Simulation summary

formula	space group	system	functional	remark	result
hydroxylated m-HfO2(-111) with terminal and bridging OH coverages of 2.3 and 2.3 nm⁻²	-	N atom (bonded to C and N, and to Hf of the surface) of intact adsorbed 1,2,4-triazole, coverage 0.76 per nm²	HSE06 ΔSCF on r2SCAN+rVV10 geometries	its lab check passed, but had no case like this	core-level N 1s binding energy (from the vacuum level of the adsorbate-free surface, calibrated to one measured line) 405.52 eV
fluorine-passivated wurtzite ZnO(10-10) with 11.9 fluorine atoms per nm²	-	reaction Zn* + 2 F* + 2 Sn(acac)2(g) → Zn vacancy + Zn(acac)2(g) + 2 SnF(acac)(g) at a top Zn atom (originally bonded to 4 F and 1 O), 1.34 nm² cell	ωB97M-V//r2SCAN+rVV10	r2SCAN+rVV10 missed its lab check on which materials etch; the surface is metastable, as it has a lower form	overall reaction energy per atom removed 1.22 eV
electron-impact ion-pair formation from gas-phase IrI4 giving IrI3⁺ and I⁻	-	-	CCSD(T)//ωB97X-D3(BJ)	not checked against measurements; a ground state's spin is unsure	thermochemical threshold energy at 0 K 6.96 eV
amorphous 1:3:2 indium-gallium-zinc oxide	-	Zn atom (bonded to 5 O at 1.93 to 2.16 Å), defect-free, quenched sample 2	r²SCAN	such values missed their lab check; a learned potential made the glass	quadrupole coupling C_Q of ⁶⁷Zn 8.7 MHz; field-gradient asymmetry η 0.49
cubic TiC	No. 225	Ti lattice sites left vacant at random, 2.9 per 100 lattice sites, or 6% of the Ti sites	r2SCAN on PBEsol geometries	-	density of states at the Fermi level 0.25 states/(eV atom)
Mo(110) (clean surface)	-	C atom (in C6H6N; bonded to N and 2 C, and to Mo of the surface) of the adsorbed product of the step aniline → NHPh* + H* (aniline dissociates at a bond to H), coverage 0.89 per nm²	PBEsol ΔSCF on r2SCAN+rVV10 geometries	its lab check passed, but had no case like this; the product may have lower forms	core-level C 1s binding energy (from the Fermi level, calibrated to one measured line) 285.32 eV
amorphous Al2O3 with 7.2×10¹⁴ OH/cm²	-	reaction O-H* + GaMe3 → O-GaMe2* + CH4 (GaMe3 = trimethylgallium) at a full inhibitor layer of (dimethylamino)trimethylsilane (bound by SiMe3(NMe2) + H* → SiC3H9* + C2H7N; 2.7 per nm²), 1.11 nm² cell	r2SCAN+rVV10	one patch of a glass that a learned potential made; the slab has a lower form	Bader charge of the reacting O atom at the transition state -1.59 e; Bader charge of the reacting H atom at the transition state 0.42 e; Bader charge of the reacting Ga atom at the transition state 1.46 e; Bader charge of the reacting C atom at the transition state -0.44 e
bare Cu(111) slab	-	reaction Hf(NMe2)4 → C8H23HfN4* + H* (by C-H scission; Hf(NMe2)4 = tetrakis(dimethylamido)hafnium) at a full inhibitor layer of iodoethane (bound by EtI → C2H5* + I*; 2.7 per nm²), 1.48 nm² cell	rev-vdW-DF2//r2SCAN+rVV10	not checked against measurements; the inhibitors move aside, over an unknown barrier	transition-state energy (relative to the separated reactants) 0.28 eV; activation barrier (from the adsorbed state) 0.91 eV
[Ni(H2O)6]²⁺ + CO3²⁻ = [Ni(CO3)(H2O)4] + 2 H2O (aqueous)	-	ligand, in any protonation state: carbonate	ωB97M-V/SMD//B3LYP-D4 with no outer waters	this method missed its lab check; the method's mean absolute error on like measurements is 8.1 log units	log10 of the binding constant at 25 °C 17.5; standard Gibbs energy of reaction at 25 °C -99.9 kJ/mol
BF3* → BF2* + F* on Ru(0001)	-	-	harmonic transition-state theory on rev-vdW-DF2	this method missed its lab check on barriers	log10 of the forward rate constant in s⁻¹ (200 °C) 4.6; log10 of the forward rate constant in s⁻¹ (300 °C) 5.8; log10 of the forward rate constant in s⁻¹ (400 °C) 6.6; log10 of the backward rate constant in s⁻¹ (300 °C, per site at unit coverages) 10.7; log10 of the reaction probability per collision from the gas (300 °C) -7.2
aqueous [Ir(OH)3(H2O)3] complex	-	octahedral, singlet	B3LYP-D4/C-PCM with no outer waters	-	O-H bond length of the most positive H 0.973 Å; zero-point energy 302.1 kJ/mol; coordination number of Ir 6
the gas-phase dissociative electron attachment e⁻ + SiEtCl3 → SiCl3 + C2H5⁻	-	-	CCSD(T)//ωB97X-D3(BJ)	not checked against measurements	thermochemical threshold energy at 0 K 4.13 eV
amorphous InGaZnO4 (cooled at 3 K/ps)	-	H atom (of a hydroxyl; nearest O at 0.968 and 2.64 Å; its O has Ga at 2.03 Å (which has 5 O), In at 2.26 Å (6 O), Zn at 2.38 Å (5 O)) at interstitial H (charge +1; as a hydroxyl; nearest metals Ga at 2.5 Å, Zn at 2.7 Å, Zn at 2.7 Å, In at 2.8 Å and Zn at 2.8 Å)	LAK on r2SCAN geometries	such values missed their lab check, which had only other elements; a learned potential made the glass	quadrupole coupling C_Q of ²H 0.300 MHz; field-gradient asymmetry η 0.03
bixbyite In2O3	Ia-3	N on O's site, charge 0, spin 1/2, about C1 symmetry, nucleus: In with 5 O at 2.17 to 2.21 Å and 1 N at 2.19 Å, 2.19 Å from the atom with the most spin	r2SCAN on HSE06 geometries	-	quadrupole coupling eQVzz/h of ¹¹⁵In 168 MHz; net spin on the atom (in its Voronoi cell) -0.004 electrons
4H-SiC	No. 186	interstitial B atom (B_i), 4H polytype, charge +3, no free-carrier scattering, 1e20 defects/cm³, averaged over directions	r2SCAN + T-matrix and Boltzmann transport	this method missed its lab check on dopants that give free carriers; the defect's scattering is probably a little low	lattice thermal conductivity at 200 K 633 W/(m K); lattice thermal conductivity at 400 K 202 W/(m K); lattice thermal conductivity at 600 K 124 W/(m K)
gaseous BCl2CH3	-	-	ωB97X-D3(BJ)	-	dipole moment 1.52 D
gaseous W(CO)4(PF3)	-	name: tetracarbonyl(trifluorophosphine)tungsten	B2GP-PLYP-D3(BJ)//ωB97X-D3(BJ)	not checked against measurements	vertical ionization energy 8.60 eV; adiabatic ionization energy 8.43 eV; vertical electron affinity 2.03 eV; adiabatic electron affinity 2.29 eV; anion vertical detachment energy 2.54 eV
amorphous In-Ga-Zn oxide (In:Ga:Zn = 5:1:6)	-	Zn atom (bonded to 4 O; 3.87 Å from the defect) at an O vacancy holding one H (charge +1; as H on metal; the missing O was bonded to 2 In and 2 Zn; nearest metals Zn at 2.2 Å, In at 2.2 Å, Zn at 2.6 Å, Zn at 2.6 Å and In at 2.7 Å)	r²SCAN	such values missed their lab check; a learned potential made the glass	quadrupole coupling C_Q of ⁶⁷Zn -12.3 MHz; field-gradient asymmetry η 0.84
F-covered NiAl(110) at a coverage of 8.7 F atoms/nm², starting from the clean surface	-	0.92 nm² cell	r2SCAN+rVV10	a rebuilt layer, which a real surface needn't reach; this method missed its lab check on level shifts	work function 4.66 eV; change in work function from the unmodified surface -0.21 eV
In in place of one Pt atom 2.3 Å below the Pt(111) surface	-	-	RPBE on rescaled rev-vdW-DF2 geometries	the same calculation in rev-vdW-DF2 missed its lab check on pure metals	substitution energy (In taken from gaseous InH3 minus 3/2 H2, Pt returned to solid Pt) -3.26 eV; segregation energy (from the like site 4.6 Å deep, negative if this site is favored) -0.26 eV
loss of one H atom from adsorbed CH2NH to the surface, forming CHNH* and H*, on Si-terminated Mo3Si(110)	-	-	r2SCAN+rVV10//rev-vdW-DF2	the same calculation in rev-vdW-DF2 missed its lab check	activation barrier from the adsorbed reactant 0.91 eV; energy of the transition state relative to the gas-phase reactant -0.87 eV
gaseous RuS3	-	name: ruthenium trisulfide	B2GP-PLYP-D3(BJ)//ωB97X-D3(BJ)	not checked against measurements; the double hybrid and the other functionals disagree; spin-contaminated	adiabatic electron affinity 2.35 eV; anion vertical detachment energy 2.19 eV
amorphous 1:1:4 indium-gallium-zinc oxide	-	Zn atom (with a share of the trapped electrons; neighbours O at 1.96, 2.05 and 2.18 Å; nearest metal Zn at 2.57 Å; 1.5 Å from the defect) at an O vacancy (charge 0; the missing O was bonded to 1 In and 3 Zn; nearest metals Zn at 1.5 Å, Zn at 1.7 Å, In at 1.9 Å, Zn at 2.5 Å and Zn at 3.6 Å)	r²SCAN	not checked against measurements; a learned potential made the glass; with the core hole its sign may differ	initial-state Zn 1s binding-energy shift (relative to its element's mean in the defect-free film) 0.92 eV; initial-state Zn 1s binding-energy shift (relative to the same atom without the defect) 0.95 eV
SiH3Cl adsorbed on bare Ir(111)	-	coverage 0.98 per nm², reacted: split into SiCl (on Ir) and 3 × H (on Ir), 3 Si-H bonds opened	r2SCAN+rVV10	-	nonlocal dispersion term of the adsorption energy -0.38 eV